Calculated properties

vitreous GeSe2, reaction Se-Se + HF → Se-F + H-Se of one molecule with one Se-Se bond, at one 2.31 Å bond picked as typical, with the attacked Se bonded to 1 Se and 1 Ge, and the leaving Se to 1 Se and 1 Ge at an angle of 100° to the bond, before the molecule comes by r2SCAN+rVV10 (remark: a learned potential made the glass) => Bader effective charge of the Se being attacked -0.17 e, net Bader charge on the departing Se -0.20 e